Calculated properties

According to LDA, a free-standing 2D crystal of MoWTe₄ (remark: doubtful: the cell and its end members may not have kept one structure) has a ΔE_mix vs. isostructural 2D MoTe₂ and 2D WTe₂ of -1.093 meV atom⁻¹.